Simulation summary

Q: What does GGA-PBEsol give for AuHfNi2Zr [Cmmm, No. 65] ((001) in-plane biaxial strain of -1%) (remark: doubtful)?
A: The average DOS within approximately ±0.2 eV of the Fermi level is 0.599 states/eV per atom.